First-principles data

When YAg2Sn3Se6 (space group C2/m) is calculated with r2SCAN+rVV10, the Se 4p orbital occupancy per atom is 4.6 and the centroid of the occupied Se 4p PDOS (E_F = 0) is -3.16 eV.